| Formula | Case | Method | Electron affinity [eV] |
|---|---|---|---|
| tetragonal tin monophosphide(100) surface | film 7.6 angstroms in thickness | RPBE | 4.45 |